First-principles data

Within r²SCAN, Ca5V3O13 (P63/m, #176) is found to have a net magnetization of 0.0 μB per atom.

A (11-20) slab of Cr4Co7Ga3 (R-3m, #166) was studied in r²SCAN, where its WF equals 4.8 eV.

BaCu3SbO5 (C2/c, #15) was studied in r²SCAN, where its net magnetization equals 0.0 μB per atom.

Mn4NiRhGaSi (Pmm2) was studied in LDA, where its spin-spiral rotation angle per unit length (generalized Bloch theorem) equals 199 ° per nm.

Within r²SCAN, Sr3O2 (P21/c) is found to have an atomic volume of 26 Å^3/atom.

Within r²SCAN+rVV10, YScTe3 (Fdd2, #43) is found to have a formation energy per atom of -1.6 eV per atom.

Cu2SeO6 (P-1, #2) was studied in r²SCAN+rVV10, where its calculated smallest direct band-gap energy Eg,dir equals 0.85 eV.

Zr4V3CrAs4 (P4/mmm) was studied in r²SCAN, where its incompressibility equals 140 GPa.

Mg2ZrO3 (P31m) was studied in r²SCAN, where its maximum local moment m_max equals 0.31 μ_B, its net magnetization equals 0.00 T, its spin polarization ratio at the Fermi energy (absolute value) equals 0.00 % and its min(E_non-FM) − EFM equals -6 meV per magnetic atom.

Lu2Cr7N9 (R-3, #148) was studied in HSE06, where its calculated bandgap equals 2.3 eV.

Mn4AlSnGe (P1, #1) was studied in r²SCAN (remark: the magnetic order is undecided), where its maximum local moment m_max equals 3.74 μ_B, its net magnetization equals 1.24 T, its spin polarization ratio at the Fermi energy (absolute value) equals 29 % and its min(E_non-FM) − EFM equals -2 meV per magnetic atom.

Within r²SCAN, LuFeBC (Pmc21, #26) is found to have a volumetric mass density of 8.61 g/cm³, a cohesion energy of 6.02 eV per atom and a DOS(EF) of 0.178 per eV per atom.

Within r²SCAN+rVV10, VSb2Se7 (P-1, #2) is found to have an atomic volume of 29 Å^3/atom.

Ge5Te3 (P-3m1) was studied in r²SCAN+rVV10, where its net magnetization equals 0.0 μB per atom.

Within r²SCAN, MgB2O4 (C2/c) is found to have an atomic volume of 8 Å^3/atom.

Within r²SCAN, NbRu (R-3m) (no spin) is found to have a formation energy per atom of -0.2 eV per atom.

Hf3MoN6 (Pna21) was studied in r²SCAN, where its atomic volume equals 13 Å^3/atom.

Within PBEsol, the (0001) surface of Ti2Fe2GaC3 (P63/mmc) (no spin) is found to have a WF of 4.4 eV.

MgHfMn2 (Cm, #8) was studied in r²SCAN, where its atomic volume equals 18 Å^3/atom.

cubic SrVO3 was studied in r²SCAN+rVV10 (remark: the magnetic order is undecided), where its maximum local moment m_max equals 0.82 μ_B, its net magnetization equals 0.21 T, its spin polarization ratio at the Fermi energy (absolute value) equals 98 % and its min(E_non-FM) − EFM equals 2 meV per magnetic atom.

Within r²SCAN, fluorite-type cobalt disilicide (Fm-3m, #225) is found to have a calculated bandgap of 0.0 eV.

PdP2S4 (P21/c, #14) (no spin) was studied in r²SCAN+rVV10, where its volumetric mass density equals 3.24 g/cm³ and its cohesion energy equals 3.64 eV per atom.

Sc2SbS5 (C2, #5) was studied in r²SCAN+rVV10, where its formation energy per atom equals -1.4 eV per atom.

Within r²SCAN, BaCu4N2 (R-3m, #166) is found to have an atomic volume of 16 Å^3/atom.

RuTa2O7 (Pmmm, #47) was studied in r²SCAN+rVV10, where its net magnetization equals 0.0 μB per atom.

YAl(BO3)2 (R-3) was studied in a fit to the RPA's screening (on r²SCAN's bands), where its reciprocal screening length equals 1.50 Å⁻¹.

NiCoSe4 (P21/c, #14) was studied in PBEsol, where its incompressibility equals 119 GPa.

Sr3Nb2CS4 (P2/c, #13) was studied in r²SCAN, where its volumetric mass density equals 4.29 g/cm³, its ΔE vs. competing phases equals 72 meV per atom, its cohesion energy equals 5.56 eV per atom and its DOS(EF) equals 0.16 per eV per atom.

The (10-10) surface of TcMnOs6 (P-6m2) was studied in r²SCAN, where its surface energy σ equals 3.2 J m⁻².

Within HSE06, BaCu2S2 (Pnma) is found to have a calculated bandgap of 2.1 eV. In experiments on it, the band gap is 2.3 eV (α).

NiAs-type titanium(II) selenide was studied in r²SCAN, where its net magnetization equals 0.0 μB per atom.

Within r²SCAN, La7Be3B39 (R3, #146) (plane: (0 0 1), along: 1 0 0) is found to have a (001)[100] ideal shear strength of 25.7 GPa and a shear strain at peak stress of 21 %.